Calculated properties

HfO2(-111) (monoclinic, clean surface), surface Hf atom (bonded to 6 O and H, and to C of the adsorbate; 1.5 Å below the adsorbate-free surface's top heavy atom) beside intact adsorbed HfCp(NMe2)3, surface concentration Γ = 0.76 nm⁻² | HSE06 ΔSCF on r2SCAN+rVV10 geometries (remark: its lab check passed, but had no case like this; its calibration, in a metal, may not carry over; less sure for a transition metal in a compound) | Hf 4f7/2 binding energy (referenced to the vacuum level of the adsorbate-free surface, calibrated to one measured line) 21.58 eV